compound	symmetry	system	method	remark	Seebeck coefficient S at T = 900 K and doping concentration 1e+18 cm⁻³ [uV/K]	Seebeck coefficient S at T = 900 K and doping concentration 1e+19 cm⁻³ [uV/K]	Seebeck coefficient S at T = 900 K and doping concentration 1e+20 cm⁻³ [uV/K]	Seebeck coefficient S at T = 900 K and doping concentration 1e+21 cm⁻³ [uV/K]
Rb2NiF6	Fm-3m	holes	r2SCAN+U with spin–orbit coupling	The holes are so heavy that they may hop rather than move in bands, which the calculation assumes	964	766	567	369
Mg1 P4 Si2 Zn1	No. 82	p-type carriers	HSE06 with spin–orbit coupling	-	732	534	340	168